Ca2 Mg6 N6 Sn1 (R-3) was studied in r2SCAN, where its ΔHf equals -0.71 eV/atom. Within r²SCAN+rVV10, H1 P3 Sn4 (R-3m) is found to have a ΔHf of 0.11 eV/atom. Within r2SCAN, La1 N2 Ti1 (P4/nmm) is found to have a ΔHf of -1.68 eV/atom. Within r2SCAN, Ga4 Ge17 K6 Si12 Zn1 (F-43m) is found to have a ΔHf of -0.12 eV/atom. ScCrS3 (P6322) was studied in HSE06, where its ΔHf equals -1.53 eV/atom. Within r2SCAN, MgGeN2 (I-42d) is found to have a ΔHf of -0.71 eV/atom. Bi3 In4 Tl1 (I4/mcm) was studied in r²SCAN+rVV10, where its ΔHf equals 0.04 eV/atom. Within r2SCAN, Na2 Pb5 Pt3 (Cmc21) is found to have a ΔHf of -0.31 eV/atom.